Calculations on orthorhombic ZrPtGe(001) (space group No. 62) (11.5 Å thick) with r²SCAN yield a density of states within about 0.2 eV of the Fermi level of 0.462 states/eV per atom.
Calculations on tetragonal SrRh₂Sn₂(100) (space group No. 129) (6.8 Å thick) with r²SCAN yield a mean distance to the nearest neighbour of 2.726 Å, a distance between the film's outermost nuclei of 4.777 Å and a shortest distance between two atoms of 2.525 Å.
Calculations on the (010) surface of MgRh3In2 (space group Cmmm) (6.7 Å film) with r²SCAN yield a work function of 4.49 eV.
Calculations on rhombohedral MgMnIn₄Se₈ (space group No. 160) with SCAN+rVV10 (remark: doubtful: it includes the strain energy of another functional's geometry) yield an energy of formation of -0.75 eV/atom.
With optB88-vdW, we obtain for monoclinic Tl₂ReCl₂Br₄(001) (space group No. 12) (17.7 Å thick) (remark: not the ground state; doubtful: it includes the strain energy of another functional's geometry) a surface energy of 0.21 J/m2.
Calculations on tetragonal LaTa₂Fe₃ (space group No. 123) with GGA-PBEsol (remark: without LO-TO splitting) yield a top optical phonon of 269 cm-1.
With GGA-PBEsol, we obtain for a (110) film of LiNi2Si (about 10 Å thick, with Cd for the outermost Li) a density of states within about 0.2 eV of the Fermi level of 0.578 states/eV per atom.
With LDA, we obtain for FeCoAl2 (space group Fm-3m) a density of states within about 0.2 eV of the Fermi level of 0.914 states/eV per atom and a mean Fermi velocity of 2.882 10⁵ m/s.
With r²SCAN, we obtain for a (100)-oriented film of manganese aluminum (roughly 8 angstroms thick, using the ordered phase's crystallographic axes, outermost aluminum atoms replaced by indium) (remark: doubtful) a work function of 4.28 eV.
Calculations on monoclinic Y₂Ag₂TeS₃ (space group No. 8) with PET-OMat-S (machine-learned potential) yield a volume of 23.8 Å³/atom.
Calculations on orthorhombic CuBiSF₂(110) (space group No. 63) (7.3 Å thick) with HISS+SOC yield a calculated smallest direct gap of 3.665 eV.
Calculations on monoclinic V₅Se₂S₂(001) (space group No. 12) (19.3 Å thick) with PET-OMat-S (machine-learned potential) yield a surface energy of 0.49 J/m2.
With vdW-DF-cx, we obtain for rhombohedral Au₆InBi₅ (space group No. 155) (remark: doubtful: it includes the strain energy of another functional's geometry) an energy of mixing from AuBi and AuIn in the P63/mmc structure of 6.886 meV/atom.
With LDA+U, we obtain for an ultrathin sheet of orthorhombic vanadium(III) oxychloride (space group No. 59) (1-layer slab) an ionization energy of 6.94 eV.
With r2SCAN+D3(BJ), we obtain for an Al substitutional on Nb (site 3 of 3) in 4H-niobium diselenide (1-in-12 replacement) a substitution energy of 2.35 eV.
Calculations on triclinic Pd₄NiPt (space group No. 1) with GGA-PBEsol yield a calculated band gap of 0.00 eV.
Calculations on tetragonal LiCu₂TaSe₄ (space group No. 111) with GGA-PBEsol yield a mean electronic relative permittivity of 5.724 and a long-wavelength refractive index (mean over directions) of 2.393.
Calculations on tetragonal HfPtPdCu (space group No. 119) with r²SCAN yield a volume of 15.4 Å³/atom.
With GGA-PBEsol, we obtain for tetragonal Ti₂IrGe₂ (space group No. 128) a calculated band gap of 0.00 eV.
With HSE12, we obtain for trigonal NdAlGe₂ (space group No. 164) (remark: doubtful: it relaxed to a cell whose proportions differ from the given one's by over 8%) a calculated band gap of 0.00 eV.
With r²SCAN, we obtain for monoclinic Nb₂Te₃ (space group No. 11) a volume of 25.3 Å³/atom.
Calculations on monoclinic Ca₃CuRhO₆ (space group No. 15) with vdW-DF2 (remark: doubtful: the run may have ended in a false, metastable or unconverged electronic or spin state) yield a largest spin moment on one atom of 0.000 μB.
Calculations on a Pt substitutional on Cu in tetragonal Ti₃Cu₂Al (space group No. 123) (1-in-8 replacement) with GGA-PBEsol yield a substitution energy of -1.70 eV.
Calculations on the (11-20) surface of NiAu2Sb6 (space group P-31m) (6.8 Å film) with r²SCAN yield a mean distance to the nearest neighbour of 2.575 Å, a distance between the film's outermost nuclei of 5.890 Å and a shortest distance between two atoms of 2.466 Å.